Computed values

Q: What does DFT (PBEsol) give for V<sub>Pt</sub><sup>0</sup> (site 1 of 3) in Mg<sub>4</sub>Pt<sub>5</sub>Y in #123 (40-atom host supercell)?
A: The density of states within about 0.4 eV of the Fermi energy is 0.327 states/eV per atom.

Q: What does hybrid DFT (HSE06) give for Zr<sub>Pt</sub> in CoPt<sub>3</sub> in #221 (1 out of 24)?
A: The density of states within about 0.4 eV of the Fermi energy is 0.454 states/eV per atom, the degree of spin polarisation around E<sub>F</sub> is -2.64 %, the total spin moment per cell is 23.36 μ_B and the maximum site-projected spin moment is 2.472 μ_B.

Task: estimate the hybrid DFT (HSE06) result for GaY<sub>3</sub>Zn<sub>2</sub> in #123.
Answer: density of states within about 0.4 eV of the Fermi energy 0.575 states/eV per atom

Q: What does OFR2 give for La2BiO2 in I4/mmm?
A: The density of states within about 0.4 eV of the Fermi energy is 0.177 states/eV per atom.

Task: estimate the BEEF-vdW result for Os<sub>Fe</sub> (site 3 of 6) in ordered Fe<sub>3</sub>Ga<sub>0.2</sub>Al<sub>0.8</sub> in #123 (dopant: Os, 6.67%).
Answer: density of states within about 0.4 eV of the Fermi energy 0.679 states/eV per atom, degree of spin polarisation around E<sub>F</sub> -36.63 %, total spin moment per cell 33.03 μ_B and maximum site-projected spin moment 2.408 μ_B

Q: What does DFT (PBEsol) give for Se<sub>i</sub><sup>0</sup> in In<sub>5</sub>MgSe<sub>8</sub> in #119 (28-atom host supercell)?
A: The density of states within about 0.4 eV of the Fermi energy is 0.119 states/eV per atom.

Task: estimate the hybrid DFT (HSE06) result for CGe<sub>2</sub>Si<sub>4</sub>Sn in #8.
Answer: density of states within about 0.4 eV of the Fermi energy 0.082 states/eV per atom

Task: estimate the hybrid DFT (HSE06) result for Ga<sub>Mg</sub><sup>0</sup> in Ga<sub>6</sub>MgZr in #123 (32-atom host supercell).
Answer: density of states within about 0.4 eV of the Fermi energy 0.314 states/eV per atom

Task: estimate the DFT (PBEsol) result for Cu<sub>Mg</sub> in MgO<sub>4</sub>V<sub>2</sub> in #141 (1 out of 4) (remark: not the ground state).
Answer: density of states within about 0.4 eV of the Fermi energy 0.671 states/eV per atom, degree of spin polarisation around E<sub>F</sub> 72.81 %, total spin moment per cell 14.11 μ_B and maximum site-projected spin moment 1.402 μ_B

Q: What does DFT (r2SCAN) give for Ga<sub>2</sub>In<sub>2</sub>Mg in #127?
A: The density of states within about 0.4 eV of the Fermi energy is 0.417 states/eV per atom.

Q: What does optPBE-vdW give for Ge<sub>11</sub>Sn in #6?
A: The density of states within about 0.4 eV of the Fermi energy is 0.064 states/eV per atom.

Task: estimate the hybrid DFT (HSE06) result for In substituting for Zn in La2Rh3Zn in R-3m (1 in 4).
Answer: density of states within about 0.4 eV of the Fermi energy 0.355 states/eV per atom

Task: estimate the DFT (PBEsol) result for V<sub>Ag</sub><sup>0</sup> in AgGa<sub>4</sub>Zn<sub>7</sub> in #164 (48-atom host supercell).
Answer: density of states within about 0.4 eV of the Fermi energy 0.317 states/eV per atom

Q: What does DFT (PBEsol) give for ordered CoAl<sub>0.5</sub>Ga<sub>1.5</sub> in #224?
A: The density of states within about 0.4 eV of the Fermi energy is 0.611 states/eV per atom and the mixing enthalpy with respect to Fm-3m CoAl<sub>2</sub> and Fm-3m CoGa<sub>2</sub> is -6.540 meV per atom.

Q: What does DFT (PBEsol) give for V<sub>Ni</sub><sup>0</sup> in InNi<sub>4</sub>Y in #216 (24-atom host supercell)?
A: The density of states within about 0.4 eV of the Fermi energy is 0.815 states/eV per atom.

Task: estimate the DFT (PBEsol) result for Ru<sub>Ti</sub><sup>0</sup> (next to 1 Al, 8 Ru and 5 Ti) in Al<sub>3</sub>Ru<sub>8</sub>Ti<sub>5</sub> in #10 (32-atom host supercell).
Answer: density of states within about 0.4 eV of the Fermi energy 0.525 states/eV per atom